Computed values

gaseous BCl3(NCMe), name: (acetonitrile)trichloroboron | binary-encounter-Bethe (BEB) theory on G0W0 levels//ωB97X-D3(BJ) (remark: this method missed its lab check) | peak total electron-impact ionization cross section: 19.1 Å²
gaseous IrCl(PF3), name: chloro(trifluorophosphine)iridium | binary-encounter-Bethe (BEB) theory on G0W0 levels//ωB97X-D3(BJ) (remark: not checked against measurements) | peak total electron-impact ionization cross section: 15.6 Å² | electron energy at the peak of the ionization cross section: 84 eV
gaseous AlH(OH2), name: aquahydridoaluminium | binary-encounter-Bethe (BEB) theory on G0W0 levels//ωB97X-D3(BJ) (remark: this method missed its lab check; a structure keeps a stray imaginary mode) | peak total electron-impact ionization cross section: 7.68 Å²
gaseous GeEtCl, name: chloro(ethyl)germanium | binary-encounter-Bethe (BEB) theory on Hartree-Fock orbitals with an ωB97M-V threshold (remark: this method missed its lab check) | peak total electron-impact ionization cross section: 12.3 Å²
gaseous B(SiH3)3, name: tris(silyl)borane | binary-encounter-Bethe (BEB) theory on G0W0 levels//ωB97X-D3(BJ) (remark: this method missed its lab check) | peak total electron-impact ionization cross section: 16.4 Å²
gaseous AlH(OSiMe3), name: hydrido(trimethylsiloxo)aluminium | binary-encounter-Bethe (BEB) theory on Hartree-Fock orbitals with an ωB97M-V threshold (remark: this method missed its lab check) | peak total electron-impact ionization cross section: 16.4 Å²
gaseous As2H4, name: diarsane | binary-encounter-Bethe (BEB) theory on G0W0 levels//ωB97X-D3(BJ) (remark: this method missed its lab check) | peak total electron-impact ionization cross section: 10.4 Å²
gaseous SiF2(OSiH3), name: difluoro(siloxo)silicon | binary-encounter-Bethe (BEB) theory on Hartree-Fock orbitals with an ωB97M-V threshold (remark: this method missed its lab check) | peak total electron-impact ionization cross section: 8.96 Å²
gaseous BF2(OH2), name: aquadifluoroboron | binary-encounter-Bethe (BEB) theory on Hartree-Fock orbitals with an ωB97M-V threshold (remark: this method missed its lab check) | peak total electron-impact ionization cross section: 5.83 Å²
gaseous In(CH2SiMe3)Cl2, name: dichloro(trimethylsilylmethyl)indium | binary-encounter-Bethe (BEB) theory on G0W0 levels//ωB97X-D3(BJ) (remark: this method missed its lab check) | peak total electron-impact ionization cross section: 26.5 Å²
gaseous P(tBu), name: (tert-butyl)phosphorus | binary-encounter-Bethe (BEB) theory on Hartree-Fock orbitals with an ωB97M-V threshold (remark: this method missed its lab check) | peak total electron-impact ionization cross section: 14.4 Å²
gaseous Zn(vinyl)2, name: divinylzinc | binary-encounter-Bethe (BEB) theory on G0W0 levels//ωB97X-D3(BJ) (remark: this method missed its lab check) | peak total electron-impact ionization cross section: 13.4 Å²
gaseous ZnMe2(NHMe2), name: (dimethylamine)dimethylzinc | binary-encounter-Bethe (BEB) theory on G0W0 levels//ωB97X-D3(BJ) (remark: this method missed its lab check) | peak total electron-impact ionization cross section: 18.4 Å²
gaseous TiF(OH), name: fluoro(hydroxo)titanium | binary-encounter-Bethe (BEB) theory on G0W0 levels//ωB97X-D3(BJ) (remark: not checked against measurements) | peak total electron-impact ionization cross section: 7.44 Å² | electron energy at the peak of the ionization cross section: 92 eV
gaseous InEt2Cl, name: chlorodiethylindium | binary-encounter-Bethe (BEB) theory on G0W0 levels//ωB97X-D3(BJ) (remark: this method missed its lab check) | peak total electron-impact ionization cross section: 20.5 Å²
gaseous WO(OMe)2, name: dimethoxooxotungsten | binary-encounter-Bethe (BEB) theory on G0W0 levels//ωB97X-D3(BJ) (remark: not checked against measurements) | peak total electron-impact ionization cross section: 16.6 Å² | electron energy at the peak of the ionization cross section: 80 eV
gaseous HfCl2(NMe2), name: dichloro(dimethylamido)hafnium | binary-encounter-Bethe (BEB) theory on G0W0 levels//ωB97X-D3(BJ) (remark: not checked against measurements) | peak total electron-impact ionization cross section: 20.0 Å² | electron energy at the peak of the ionization cross section: 69 eV
gaseous Sn(hmds)2, name: bis(bis(trimethylsilyl)amido)tin | binary-encounter-Bethe (BEB) theory on Hartree-Fock orbitals with an ωB97M-V threshold (remark: this method missed its lab check) | peak total electron-impact ionization cross section: 53.8 Å²
gaseous F2, name: fluorine | binary-encounter-Bethe (BEB) theory on G0W0 levels//ωB97X-D3(BJ) (remark: this method missed its lab check) | peak total electron-impact ionization cross section: 2.62 Å²
gaseous Mo(CO)(CNMe), name: carbonyl(methyl isocyanide)molybdenum | binary-encounter-Bethe (BEB) theory on G0W0 levels//ωB97X-D3(BJ) (remark: not checked against measurements; a ground state's spin is unsure) | peak total electron-impact ionization cross section: 18.7 Å² | electron energy at the peak of the ionization cross section: 70 eV
gaseous Sn(NMe2)3, name: tris(dimethylamido)tin | binary-encounter-Bethe (BEB) theory on G0W0 levels//ωB97X-D3(BJ) (remark: this method missed its lab check) | peak total electron-impact ionization cross section: 31.3 Å²
gaseous MoSCl2, name: dichlorosulfidomolybdenum | binary-encounter-Bethe (BEB) theory on G0W0 levels//ωB97X-D3(BJ) (remark: not checked against measurements) | peak total electron-impact ionization cross section: 15.6 Å² | electron energy at the peak of the ionization cross section: 66 eV
gaseous SnH3(vinyl), name: trihydrido(vinyl)tin | binary-encounter-Bethe (BEB) theory on G0W0 levels//ωB97X-D3(BJ) (remark: this method missed its lab check) | peak total electron-impact ionization cross section: 10.6 Å²
gaseous RuO2I2, name: diiododioxoruthenium | binary-encounter-Bethe (BEB) theory on G0W0 levels//ωB97X-D3(BJ) (remark: not checked against measurements) | peak total electron-impact ionization cross section: 18.0 Å² | electron energy at the peak of the ionization cross section: 68 eV
gaseous SnFCl3, name: trichlorofluorotin | binary-encounter-Bethe (BEB) theory on G0W0 levels//ωB97X-D3(BJ) (remark: this method missed its lab check) | peak total electron-impact ionization cross section: 13.5 Å²
gaseous W(vtms)(CO)4, name: tetracarbonyl(vinyltrimethylsilane)tungsten | binary-encounter-Bethe (BEB) theory on Hartree-Fock orbitals with an ωB97M-V threshold (remark: not checked against measurements) | peak total electron-impact ionization cross section: 31.5 Å² | electron energy at the peak of the ionization cross section: 80 eV
gaseous Mg(NMe2), name: (dimethylamido)magnesium | binary-encounter-Bethe (BEB) theory on Hartree-Fock orbitals with an ωB97M-V threshold (remark: this method missed its lab check) | peak total electron-impact ionization cross section: 11.6 Å²
gaseous Sn(tBu), name: (tert-butyl)tin | binary-encounter-Bethe (BEB) theory on G0W0 levels//ωB97X-D3(BJ) (remark: this method missed its lab check) | peak total electron-impact ionization cross section: 17.3 Å²
gaseous InMe2(OH2), name: aquadimethylindium | binary-encounter-Bethe (BEB) theory on Hartree-Fock orbitals with an ωB97M-V threshold (remark: this method missed its lab check) | peak total electron-impact ionization cross section: 13.0 Å²
gaseous Si(iPr)Cl2, name: dichloro(isopropyl)silicon | binary-encounter-Bethe (BEB) theory on Hartree-Fock orbitals with an ωB97M-V threshold (remark: this method missed its lab check) | peak total electron-impact ionization cross section: 16.9 Å²
gaseous SnMe(OH)3, name: trihydroxo(methyl)tin | binary-encounter-Bethe (BEB) theory on G0W0 levels//ωB97X-D3(BJ) (remark: this method missed its lab check) | peak total electron-impact ionization cross section: 12.6 Å²
gaseous PH(CF3), name: hydrido(trifluoromethyl)phosphorus | binary-encounter-Bethe (BEB) theory on Hartree-Fock orbitals with an ωB97M-V threshold (remark: this method missed its lab check) | peak total electron-impact ionization cross section: 7.44 Å²